Computed values

- ZnGa2Sn2 [No. 127]: HSE06 hybrid DFT computed energy gap 0.0 eV
- Hf2Ni2Rh4C [No. 139]: HSE06 hybrid DFT computed energy gap 0.0 eV
- Sr2PtGa [No. 160]: r²SCAN+rVV10 computed energy gap 0.0 eV
- C8H17BrN2 [No. 4]: HSE06 hybrid DFT computed energy gap 6.1 eV